Calculated properties

DFT (LDA) gives Li2Ni4AsP3 (space group Amm2) (remark: doubtful: it includes the strain energy of another functional's geometry) an excess enthalpy over a mechanical mixture of I4/mmm LiNi<sub>2</sub>P<sub>2</sub> and I4/mmm LiNi<sub>2</sub>As<sub>2</sub> of 8.573 meV/atom.